First-principles data

formula & symmetry & case & theory & remark & result \\
\hline
AlGa3PAs3 & P3m1 & - & GFN1-xTB (tight binding) & - & cell volume per atom 23.0 Å^3/atom \\
Zr2HfSe6 & P-31m & - & r2SCAN+rVV10 & - & mass density 6.044 g/cm^3; mean nearest-neighbour distance 2.674 angstrom; unit-cell edge length a 6.540 angstrom; lattice constant c 6.192 angstrom; average distance between Zr and its 6 nearest neighbours 2.691 angstrom \\
Sn2LiNaCl6 & R3 & - & GGA-PBEsol & without LO-TO splitting & maximum zone-center phonon frequency (no LO-TO splitting) 251 1/cm \\
Cu8WCr & P2/m & - & r²SCAN & - & DOS within ~0.4 eV of EF 0.512 states/eV per atom; maximum zone-centre phonon frequency ω_max of the modelled cell 275.1 1/cm \\
Mo2RhPt & Pmmm & - & LDA & - & DOS within ~0.2 eV of EF 0.783 states/eV per atom; mean magnitude of the group velocity on the Fermi surface 4.238 10⁵ m/s \\
Ge3Si2C & P3m1 & ε_biax = +1% in the (10-10) plane & SevenNet-0 (machine-learned potential) & - & E_strained − E_unstrained 1.434 meV/atom; average in-plane stress (tensile positive) 1.286 GPa \\
Ca6AlPbO2 & Fm-3m & - & MACE-MPA-0 (machine-learned potential) & - & bulk elastic modulus 50 GPa \\
CdMgSSe & Pmm2 & at 1 gigapascals & r²SCAN & - & theoretical minimum direct band gap 2.216 eV \\
PbSr4Te3Se2 & Cm & - & r²SCAN & - & static dielectric constant 25.3 \\
Zn2HgCdSe3Te & P1 & - & r²SCAN & - & hole effective mass mh* harmonically averaged over directions 0.181 m₀; maximum zone-centre phonon frequency ω_max of the modelled cell 208.8 1/cm; energy relative to the composition-weighted average of Cd2Zn2Se3Te and Hg2Zn2Se3Te in their C2 forms 0.308 meV/atom \\
CrInO2 & R-3m & ε_biax = +1% in the (11-20) plane & PBEsol+DMFT & - & maximum PM-phase persistent d-shell moment 2.927 Bohr magnetons; instantaneous d-shell moment (maximum over sites) 3.070 Bohr magnetons \\
TaVGe & Fmmm & on the lattice of TaNbGe & r²SCAN & - & electron-phonon coupling constant λ 0.647; mean free path of electrons at 300 K 2.272 nm \\